Calculated properties

[rev-vdW-DF2] cobalt(III) chloride (R-3), 2D sheet, 2-layer: electron affinity = 5.59 eV
[HISS] H1 K1 Se3 (100) (P-1), 12.6 Å thin film: computed smallest direct gap = 2.298 eV